Task: estimate the r²SCAN+rVV10 with the gap of G0W0 from r²SCAN, with independent particles result for chalcopyrite LiGaTe2 (space group I-42d) (gap: G0W0, wavelength: 248, period: 100, width: 30, height: 150).
Answer: n (film, λ = 248 nm) 2.99 and optical constant k of the film at 248 nm 1.49

Q: What does r²SCAN+U give for Mn2Ti3GeO12 (space group Cmmm) (remark: without LO-TO splitting)?
A: The top zone-centre optical mode is 809 cm^-1.